Computed values

KCmTe$_4$ in No. 125 was studied in r²SCAN+rVV10, where its m$_e$* (DOS) equals 2.2 m_0, its conduction band effective density of states N$_c$ at 300 K equals 8.3e+19 per cm³, its energy difference from the first conduction band to the next with the same spin equals 0.00 eV, its hole effective mass equals 0.54 m_0, its valence-band density-of-states effective mass equals 1.0 m_0 and its valence-band effective DOS at 300 K equals 2.7e+19 per cm³.
Within r²SCAN, LaYUO$_6$ in No. 163 is found to have a shortest U–O bond length of 2.09 Å, a shortest Y–O bond length of 2.26 Å and a shortest La–O bond length of 2.48 Å.
Within HSE06, Cs3Co(NO2)6 in Fm-3 is found to have a calculated minimum direct energy gap of 4.53 eV and a calculated band gap with SOC of 4.52 eV.
Li6CdPb in R-3m was studied in r²SCAN, where its ε$_2$ at 0.5 eV excluding the intraband (Drude) term equals 71, its ε$_2$ at 0.75 eV excluding the intraband (Drude) term equals 28, its ε$_2$ at 1 eV excluding the intraband (Drude) term equals 16, its ε$_2$ at 1.25 eV excluding the intraband (Drude) term equals 14, its ε$_2$ at 1.5 eV excluding the intraband (Drude) term equals 13 and its ε$_2$ at 2 eV excluding the intraband (Drude) term equals 5.1.
Ba$_8$PtAu$_2$Zn in No. 10 was studied in r²SCAN, where its plasma frequency ω$_p$ equals 1.90 eV, its v$_F$,rms equals 2.87 ×10⁵ m/s, its ρλ equals 42.1 ×10⁻¹⁶ Ω m², its ω$_p$,min equals 1.76 eV, its maximum plasma frequency equals 2.03 eV and its resistivity–mean free path product along the best axis equals 36.8 ×10⁻¹⁶ Ω m².
Within r²SCAN, YMg$_6$Al in No. 38 is found to have a free-carrier plasma energy without interband screening of 4.72 eV, an unscreened plasma energy (minimum over polarisation directions) of 4.49 eV, an energy of the lowest plasmon mode of 11.72 eV, a quasi-static Q$_{LSPR}$ (−ε$_1$/ε$_2$) at 633 nm of 1.1, a solar absorptance α$_s$ (opaque) of 25 % and a visible light transmission (VLT) through a 10 nm film of 24 %.
Within r²SCAN, EuNi$_{12}$B$_6$ in No. 166 is found to have a bulk resistivity times mean free path along the axis where the product is largest of 18.8 ×10⁻¹⁶ Ω m².
Within r²SCAN, Hf$_4$AuSi$_4$ in No. 12 is found to have a volume-normalised absorption cross-section of a small spherical particle in water over 400–700 nm of 13 μm²/μm³ and a volume-normalised absorption cross-section of a small spherical particle in water over 700–1350 nm of 4.7 μm²/μm³.
Within r²SCAN+rVV10, FrYbMnSe3 in Cmcm is found to have a shortest Mn–Se bond length of 2.46 Å, a shortest Yb–Se bond length of 2.86 Å and a shortest Fr–Se bond length of 3.69 Å.
LaTaO$_4$ in No. 14 was studied in r²SCAN, where its hole effective mass m$_h$* at 3° from [001] equals 1.5 m_0, its effective hole mass parallel to b equals 3.0 m_0 and its m* of holes at 3° from the normal to (100) equals 28 m_0.
MnNi$_{14}$As in No. 123 was studied in r²SCAN, where its magnetization M equals 0.78 Bohr magnetons per atom.
Within r²SCAN, Sc$_2$InAlC in No. 123 is found to have an Al 3p orbital occupancy per atom of 1.9, a C 2p orbital occupancy per atom of 3.6 and a DOS-weighted average of E − E$_F$ over occupied C 2p states of -3.51 eV.